Crystal, Symmetry, Method, Cell parameter a [Å], c-axis lattice parameter [Å]
Mo2CrMn3, R-3m, r2SCAN, 4.738, 11.41
CdNiC2O6, R-3, r2SCAN, 4.757, 15.52